Calculated properties

Compound & Space group & Method & Average DOS within approximately ±0.4 eV of the Fermi level [states/eV per atom] \\
\hline
GaInSb6Y4 & Cm, no. 8 & GGA-PBEsol & 0.221 \\